Computed values

## bixbyite Y2O3, Al-Hf pair (Al_Y–Hf_Y), charge 0, spin 1/2, on the Y site with 6 O at a mean 2.28 Å and the Y site with 6 O at a mean 2.28 Å, about C1 symmetry, nucleus: Y with 6 O at 2.30 to 2.36 Å, 3.77 Å from the atom with the most spin
HSE06 hybrid DFT results
remark: hardly checked against measurements for such a metal; the orbital term is left out, and may be large; the isotropic part lacks core polarization
isotropic part of the ⁸⁹Y hyperfine tensor: -34.1 MHz
anisotropic ⁸⁹Y hyperfine parameter b (A∥ = a + 2b): -3.34 MHz

## monoclinic ZrO2, Y substituting for Zr (Y_Zr), charge +1, spin 1, about C1 symmetry, nucleus: Y with 7 O at 2.17 to 2.37 Å, part of the defect, 2.37 Å from the atom with the most spin
DD-PBE0 on HSE06 geometries results
remark: a lower, rearranged state exists; the isotropic part lacks core polarization
isotropic part of the ⁸⁹Y hyperfine tensor: 2.45 MHz
anisotropic ⁸⁹Y hyperfine parameter b (A∥ = a + 2b): -0.21 MHz